First-principles data

When monoclinic ruthenium tetroxide (RuO<sub>4</sub>) (C2/c) (at 6 gigapascals) is calculated with HSE06+D3, the unit cell dimension a is 8.707 Å, the b-axis lattice constant is 4.104 Å, the c lattice constant is 7.920 Å, the crystal density is 4.339 g/cc, the mean distance to the closest neighbouring atom is 1.666 Å and the minimum first-shell distance around O is 1.665 Å. Experiment gives RuO4 (monoclinic, C2/c) at ambient pressure a density of 3.29 g/cm³ (298 K).
When 4H-silicon carbide (+0.8% uniaxial deformation along [11-20]) is calculated with r2SCAN, the unit cell dimension a is 3.079 Å, the c lattice constant is 10.07 Å, the crystal density is 3.206 g/cc, the mean distance to the closest neighbouring atom is 1.885 Å, the minimum first-shell distance around Si is 1.883 Å and the longest Si–X distance (X = first-shell neighbor) is 1.895 Å. Measurements on unstrained SiC (4H, P63mc) find a = 3.081, c = 10.085 Å and a density of 3.2 g/cm³.